amorphous SiO<sub>2</sub> with 4.1 OH per 100 Å² of surface, reaction [C6H5O]* + HfCl4 → Cl* + [C6H5O]HfCl3 at a full inhibitor layer of phenol (bound by phenol + OH* → C6H5O* + H2O; 4.1 per nm²), less one molecule per cell,, surface cell area 1.45 nm²; r2SCAN+rVV10 (remark: an unconfirmed saddle; one patch of a glass that a learned potential made; the slab has a lower form); Bader charge of the reacting Si atom at the transition state 3.26 e; Bader charge of the reacting O atom at the transition state -1.29 e; Bader charge of the reacting Hf atom at the transition state 2.45 e; Bader charge of the reacting Cl atom at the transition state -0.73 e
clean Cu(111) surface, reaction HfCl4 → HfCl3* + Cl* at a full inhibitor layer of octylphosphonic acid (bound by OctPO3H2 → PC8H18O3* + ½ H2; 5.4 per nm²), 1.48 nm² supercell, gas pressure 10 Pa; transition-state theory on r2SCAN+rVV10 (remark: not checked against measurements; from a constrained structure, not a true saddle; the inhibitors move aside, over an unknown barrier; the top may be a constrained point on the way into the layer; with estimated vibrations); log10 of the pre-exponential factor for the reaction from the adsorbed state in s⁻¹ at 250 °C 13.1